Crystal	System	Method	Remark	Mean Born effective charge Z*aa of Sc [e]	Average Z*bb(Sc) [e]	Average Born effective charge of Sc along the c axis [e]	Mean Born effective charge Z*aa of O [e]	Average Z*bb(O) [e]	Average Born effective charge of O along the c axis [e]
perovskite-phase SrZrO3 with 2 scandium substituted for zirconium and 1 oxygen vacancy for every 8 formula units	lowest-energy configuration found, zero stress, space group Pm, pseudocubic axes with a ≤ b ≤ c	PBEsol on r2SCAN+rVV10 geometries	not checked against measurements	2.80	4.45	4.50	-2.66	-2.74	-2.75